Calculated properties

When NiSiO$_3$ (space group C2/c, monoclinic) is calculated with r²SCAN+U, the bulk modulus is 125 GPa.

We ran r2SCAN on Ti$_2$NbC$_3$ (space group Immm, orthorhombic) and found that its bulk modulus is 281 GPa.